First-principles data

Task: estimate the r²SCAN+rVV10 result for SiMe3(NHSiMe3) adsorbed on hydroxylated α-Al2O3(0001), with 15.3 bridging OH per nm² (associative (non-dissociative) adsorption at 0.73 nm⁻²).
Answer: Q_Bader(adsorbate), net -0.01 e and VL shift upon adsorption 0.24 eV

Task: estimate the r²SCAN+rVV10 result for SiH2Cl2 adsorbed on bare θ-TaN(0001), ending in Ta (coverage 1.12 per nm², intact) (remark: the surface is metastable, as it has a lower form; at best metastable, as a reacted form is lower in r2SCAN+rVV10).
Answer: Q_Bader(adsorbate), net -1.13 e and ΔΦ -0.04 eV

Task: estimate the rev-vdW-DF2 result for PF2 adsorbed on Ni/Si-terminated NiSi(010) (axes b < a < c).
Answer: adsorbate net charge from Bader charge analysis -0.47 e, adsorption-induced work function change at a coverage of one adsorbate per 1.16 nm² 0.20 eV and highest unscaled harmonic adsorbate frequency ω_max 756 cm^-1

Q: What does r²SCAN+rVV10 give for SF4 on bare CoSi2(111) terminated by a Si-Co-Si trilayer (associative (non-dissociative) adsorption at 0.91 nm⁻²) (remark: at best metastable, as a reacted form is lower in r2SCAN+rVV10)?
A: The Q_Bader(adsorbate), net is -0.08 e and the ΔΦ is 0.18 eV.

Q: What does r²SCAN+rVV10 give for hexafluoroacetylacetone (enol) adsorbed on TiN(111), with a full layer of O in the places of the next N (associative (non-dissociative) adsorption at 1.08 nm⁻²) (remark: an idealized termination; a bond of the surface opens)?
A: The Q_Bader(adsorbate), net is -0.70 e and the ΔΦ is 0.09 eV.

Task: estimate the r²SCAN+rVV10 result for RuCp2 adsorbed on bare MgO(100) (associative (non-dissociative) adsorption at 0.71 nm⁻²).
Answer: Q_Bader(adsorbate), net -0.07 e and VL shift upon adsorption -0.02 eV

Q: What does rev-vdW-DF2 give for Al(N(CH3)2)Cp adsorbed on Al-terminated γ-TiAl(110)?
A: The adsorbate net charge from Bader charge analysis is -0.74 e, the adsorption-induced work function change at a coverage of one adsorbate per 1.37 nm² is -0.57 eV and the highest unscaled harmonic adsorbate frequency ω_max is 3137 cm^-1.

Q: What does r²SCAN+rVV10 give for SiH2(NHtBu)2 adsorbed on Si(111), with one CH3 on each top Si atom (associative (non-dissociative) adsorption at 0.65 nm⁻²)?
A: The Q_Bader(adsorbate), net is 0.00 e and the VL shift upon adsorption is -0.04 eV.

Task: estimate the rev-vdW-DF2 result for Hf(CH3NCH2)(N(CH3)2) adsorbed on Si-terminated HfSi(210) (axes b < c < a).
Answer: adsorbate net charge from Bader charge analysis -0.03 e, adsorption-induced work function change at a coverage of one adsorbate per 1.07 nm² -0.96 eV and highest unscaled harmonic adsorbate frequency ω_max 2999 cm^-1

Task: estimate the r²SCAN+rVV10 result for Pt(MeCp)Me3 adsorbed on bare W(110) (associative (non-dissociative) adsorption at 0.88 nm⁻²) (remark: partly dissociated, with a bond stretched by over 18%; at best metastable, as a reacted form is lower in r2SCAN+rVV10).
Answer: Q_Bader(adsorbate), net -1.64 e and ΔΦ -1.40 eV

Task: estimate the rev-vdW-DF2 result for adsorbed Hf(NH)F4 on Hf/N-terminated HfN(100) (remark: the program warned about an electronic state).
Answer: adsorbate net charge from Bader charge analysis -1.50 e, adsorption-induced work function change at a coverage of one adsorbate per 1.03 nm² 1.18 eV and highest unscaled harmonic adsorbate frequency ω_max 3438 cm^-1

Q: What does rev-vdW-DF2 give for MoF4 adsorbed on Mo(110) precovered with 8.0 O per nm² (1.12 nm² cell) (remark: the layer rearranges into a higher form than its reference, and a lower one may exist)?
A: The adsorbate net charge from Bader charge analysis is -1.26 e, the Δφ on adsorption is 0.26 eV and the highest unscaled harmonic adsorbate frequency ω_max is 538 cm^-1.

Q: What does r²SCAN+rVV10 give for an atomic F adsorbate on a bare monoclinic ZrO2(001) slab (coverage of 0.93 × 10¹⁴ cm⁻²) (remark: the surface is metastable, as it has a lower form; a bond of the surface opens)?
A: The Q_Bader(adsorbate), net is -0.76 e, the VL shift upon adsorption is 0.28 eV and the adsorbate magnetic moment, Hirshfeld spin analysis, magnitude is 0.00 μB.

Task: estimate the r²SCAN+rVV10 result for GaMe3 adsorbed on a free monolayer of WS2 (associative (non-dissociative) adsorption at 0.72 nm⁻²).
Answer: Q_Bader(adsorbate), net -0.02 e and VL shift upon adsorption 0.08 eV

Task: estimate the rev-vdW-DF2 result for SiBr3 adsorbed on Si-terminated tetragonal WSi2(112).
Answer: adsorbate net charge from Bader charge analysis -0.29 e, adsorption-induced work function change at a coverage of one adsorbate per 1.24 nm² 0.35 eV and highest unscaled harmonic adsorbate frequency ω_max 432 cm^-1

Task: estimate the rev-vdW-DF2 result for TiHBr3/Al3Ti(110) (Al-terminated).
Answer: adsorbate net charge from Bader charge analysis -1.55 e, adsorption-induced work function change at a coverage of one adsorbate per 1.4 nm² 0.28 eV and highest unscaled harmonic adsorbate frequency ω_max 1334 cm^-1

Task: estimate the r²SCAN+rVV10 result for CpH adsorbed on bare RuAl(110) (associative (non-dissociative) adsorption at 1.00 nm⁻²).
Answer: Q_Bader(adsorbate), net -0.58 e and ΔΦ -0.66 eV

Task: estimate the rev-vdW-DF2 result for CH3NHC_ads on copper (111).
Answer: adsorbate net charge from Bader charge analysis -0.23 e, adsorption-induced work function change at a coverage of one adsorbate per 0.9 nm² -1.15 eV and highest unscaled harmonic adsorbate frequency ω_max 3382 cm^-1

Q: What does rev-vdW-DF2 give for CCC adsorbed on Si-terminated TiSi(210) (axes b < c < a)?
A: The adsorbate net charge from Bader charge analysis is -2.32 e, the adsorption-induced work function change at a coverage of one adsorbate per 0.97 nm² is 0.17 eV and the highest unscaled harmonic adsorbate frequency ω_max is 1569 cm^-1.

Q: What does r²SCAN+rVV10 give for adsorption system of NbCl5 on hydroxylated HfO2(-111) (monoclinic phase), 2.3 terminal and 2.3 bridging OH nm^-2 (associative (non-dissociative) adsorption at 0.76 nm⁻²) (remark: a bond of the surface opens)?
A: The Q_Bader(adsorbate), net is -0.34 e and the VL shift upon adsorption is 0.59 eV.

Q: What does rev-vdW-DF2 give for AlH(CH3) on the Al/Ni-terminated (110) surface of NiAl at an initial Cl coverage of 7.5 atoms nm⁻² (simulation cell of 0.94 nm² in the surface plane)?
A: The adsorbate net charge from Bader charge analysis is 0.95 e, the Δφ on adsorption is 0.20 eV and the highest unscaled harmonic adsorbate frequency ω_max is 3030 cm^-1.

Q: What does r²SCAN+rVV10 give for Hf(NEtMe)4 adsorbed on amorphous SiO2 with 4.1 F per nm² (coverage 0.69 per nm², intact) (remark: one small patch, and a learned potential made the glass; the surface is metastable, as it has a lower form)?
A: The Q_Bader(adsorbate), net is 0.10 e and the VL shift upon adsorption is -0.99 eV.

Q: What does r²SCAN+rVV10 give for SiH2Cl2 precursor or reactant on a fluorinated hexagonal wurtzite ZnO(10-10) surface with 11.9 fluorine atoms per nm² (associative (non-dissociative) adsorption at 0.75 nm⁻²) (remark: the surface is metastable, as it has a lower form; at best metastable, as a reacted form is lower in r2SCAN+rVV10)?
A: The Q_Bader(adsorbate), net is 0.05 e and the VL shift upon adsorption is -0.53 eV.

Q: What does rev-vdW-DF2 give for Ru(CH3C(O)CHC(CH2)O)(acac) adsorbed on Ru(10-11) (acac: acetylacetonate)?
A: The adsorbate net charge from Bader charge analysis is -1.45 e, the adsorption-induced work function change at a coverage of one adsorbate per 1.59 nm² is -0.99 eV and the highest unscaled harmonic adsorbate frequency ω_max is 3049 cm^-1.

Q: What does rev-vdW-DF2 give for adsorbed CH3CH(CH2)CH3 on Al/Rh-terminated RhAl(110)?
A: The adsorbate net charge from Bader charge analysis is -0.20 e, the adsorption-induced work function change at a coverage of one adsorbate per 1.01 nm² is -0.39 eV and the highest unscaled harmonic adsorbate frequency ω_max is 3006 cm^-1.

Q: What does r²SCAN+rVV10 give for CO on an isolated monolayer of MoS2 (associative (non-dissociative) adsorption at 0.72 nm⁻²)?
A: The Q_Bader(adsorbate), net is -0.01 e and the VL shift upon adsorption is -0.01 eV.

Task: estimate the rev-vdW-DF2 result for BC_ads on iridium (211).
Answer: adsorbate net charge from Bader charge analysis -0.14 e, adsorption-induced work function change at a coverage of one adsorbate per 1.09 nm² 0.06 eV and highest unscaled harmonic adsorbate frequency ω_max 1081 cm^-1

Task: estimate the rev-vdW-DF2 result for cyclic surface species [C(CH2CH3)(SiH2)CHCHCHCH] on the Si termination of NiSi2(111).
Answer: adsorbate net charge from Bader charge analysis -0.87 e, adsorption-induced work function change at a coverage of one adsorbate per 1.15 nm² -0.52 eV and highest unscaled harmonic adsorbate frequency ω_max 3093 cm^-1

Task: estimate the r²SCAN+rVV10 result for Si0.5Ge0.5(100)-(2×1) with H-capped dimers (one H per dimer atom) and adsorbed RuO4 (associative (non-dissociative) adsorption at 0.82 nm⁻²) (remark: the gap nearly closes, so it's sensitive to the cell and method; one random arrangement of the alloy; at best metastable, as a reacted form is lower in r2SCAN+rVV10; a bond of the surface opens).
Answer: Q_Bader(adsorbate), net -1.73 e and VL shift upon adsorption 0.32 eV

Task: estimate the r²SCAN+rVV10 result for CF3COOH adsorbed on bare Co(0001) (coverage 1.19 per nm², intact).
Answer: Q_Bader(adsorbate), net -0.91 e, ΔΦ -0.18 eV and adsorbate magnetic moment, Hirshfeld spin analysis, magnitude 0.11 μB

Task: estimate the rev-vdW-DF2 result for Si adatom on Al/Co-terminated CoAl(110).
Answer: adsorbate net charge from Bader charge analysis 0.02 e, adsorption-induced work function change at a coverage of one adsorbate per 0.91 nm² -0.05 eV and highest unscaled harmonic adsorbate frequency ω_max 312 cm^-1

Q: What does rev-vdW-DF2 give for CH3O adsorbed on Si-terminated tetragonal MoSi2(112)?
A: The adsorbate net charge from Bader charge analysis is -0.81 e, the adsorption-induced work function change at a coverage of one adsorbate per 1.24 nm² is -0.14 eV and the highest unscaled harmonic adsorbate frequency ω_max is 3017 cm^-1.